{"compound": "Nb4AlSiC2", "space_group": "P-6m2", "system": "(11-20) surface, 4.7 Å film", "method": "DFT-r2SCAN", "theoretical bandgap energy [eV]": 0.0}
{"compound": "Co7Rh3", "space_group": "P-6m2, #187", "system": "point defect Ru_Co (site 2 of 4), 14.3% Ru", "method": "DFT-HSE06", "DOS within ~0.4 eV of EF [states/eV per atom]": 0.394, "spin polarization ratio near the Fermi energy [%]": -18.86, "net spin magnetic moment per cell [μ_B]": 16.04, "highest spin magnetic moment among all atomic sites [μ_B]": 2.357}
{"compound": "RuZnO4", "space_group": "P2/c", "method": "DFT-PBEsol", "DOS within ~0.4 eV of EF [states/eV per atom]": 0.632}
{"compound": "Ta4AuSiC2", "space_group": "P-6m2", "method": "DFT-PBEsol", "volume [Å^3/atom]": 14}
{"compound": "Be2Zn2TeS3", "space_group": "Cm", "method": "DFT-PBEsol", "incompressibility [GPa]": 76}
{"compound": "Hf2Ti4In2C", "space_group": "I4/mmm", "system": "neutral In-on-Ti antisite, 36-atom cell", "method": "r2SCAN+SOC", "DOS within ~0.4 eV of EF [states/eV per atom]": 0.869}
{"compound": "H6AlO4I", "space_group": "C2/c, #15", "system": "point defect Se_I, 1 in 4", "method": "SOGGA", "net spin magnetic moment per cell [μ_B]": 1, "highest spin magnetic moment among all atomic sites [μ_B]": 0.506}
{"compound": "K2Te5", "space_group": "C2/m, #12", "system": "neutral point defect v_K, 28-atom cell", "method": "DFT-r2SCAN", "average nearest-neighbor outward relaxation at the defect site [angstrom]": 0.013, "largest host-atom relaxation distance [angstrom]": 0.325}
{"compound": "WNb2TaS8", "space_group": "Pmm2, #25", "system": "point defect P_S (next to 1 Nb and 2 Ta), 1 in 16", "method": "rev-vdW-DF2", "DOS within ~0.4 eV of EF [states/eV per atom]": 0.550}
{"compound": "InLaTlRbO4", "space_group": "P2/m, #10", "method": "DFT-PBEsol", "volume [Å^3/atom]": 17}
{"compound": "V3Te2", "space_group": "I4/mmm, #139", "system": "neutral point defect Va_V (9-fold site), 25-atom cell, Te-rich", "method": "SOGGA", "remark": "doubtful: it includes the strain energy of another functional's geometry", "formation energy [eV]": 1.6}
{"compound": "luzonite Cu3AsS4", "system": "point defect Sn_S, 1 in 16", "method": "DFT-r2SCAN", "energy of substitution [eV]": 1.5}
{"compound": "Ti3Fe2Ga", "space_group": "P4/mmm", "method": "DFT-r2SCAN", "formation energy from the elements [eV/atom]": -0.3}
{"compound": "BiMnSe2Br", "system": "(001)-oriented slab, about 13 Å thick, with In for the outermost Bi", "method": "DFT-PBEsol", "net spin moment [μ_B/atom]": 0.8}
{"compound": "Ag2Mg9Sr", "space_group": "P6/mmm, #191", "system": "point defect In_Ag, 1 in 12", "method": "BEEF-vdW", "remark": "doubtful: it includes the strain energy of another functional's geometry", "energy of substitution [eV]": 0.1}
{"compound": "Pt4Ti", "system": "(001)-oriented slab, about 14 Å thick (on the ordered crystal's own axes), with Au for the outermost Pt", "method": "HISS+SOC", "electron work function [eV]": 5.4}
{"compound": "TiZrN", "space_group": "Pmmn, #59", "system": "point defect C_N, 1 in 8", "method": "r2SCAN+SOC", "DOS within ~0.4 eV of EF [states/eV per atom]": 0.657}
{"compound": "NiZr2S4 (010) surface", "space_group": "Cm, #8", "system": "5.5 Å film", "method": "r2SCAN+rVV10", "valence band maximum below the vacuum level [eV]": 4.7}
{"compound": "NaGaO2", "system": "(010) film, about 7 Å thick, with Ag for the outermost Na", "method": "DFT-PBEsol", "electron affinity [eV]": 5.0}
{"compound": "Cu3Ti2Ta2", "space_group": "P3m1, #156", "method": "DFT (LDA)", "volume [Å^3/atom]": 14}
{"compound": "WTi", "space_group": "R3, #146", "system": "point defect Nb_Ti (12-fold site), 1 in 16", "method": "r2SCAN+rVV10", "energy of substitution [eV]": 0.4}
{"compound": "Rh2LaCa", "space_group": "P4/mmm, #123", "system": "neutral point defect La_Ca, 32-atom cell, from the pure elements", "method": "r2SCAN+SOC", "remark": "doubtful: it includes the strain energy of another functional's geometry", "formation energy [eV]": -0.5}
{"compound": "Hf2Nb2TiC5", "space_group": "R3m", "system": "Ag substituting for Ti, 1 in 4", "method": "PET-MAD-S 1.6 (machine-learned potential)", "energy of substitution [eV]": 7.7}
{"compound": "Sn2InAu8 (100) surface", "space_group": "C2/m, #12", "system": "14.7 Å film", "method": "DFT-PBEsol", "mean NN distance [angstrom]": 2.847, "slab thickness between the outermost nuclei [angstrom]": 13.62, "minimum nearest-neighbour distance [angstrom]": 2.781}